Computed values

SiO2(101) (α-cristobalite, 4.9 single silanols/nm²), band of the O-H stretch of weakly hydrogen-bonded OH bonded to Hf (one mode per cell) at the reacting site before the step O-Hf(C5H5)(OH)2* + H2O → O-Hf(OH)3* + CpH (earlier: HfCp(NMe2)3 binds at O-H and loses NMe2 as HNMe2, then H2O replaces the grafted group's NMe2 with OH, releasing HNMe2 (twice)), 1.6 nm² cell | rev-vdW-DF2 (remark: such values missed their lab check in r2SCAN+rVV10) | harmonic wavenumber 3581 cm-1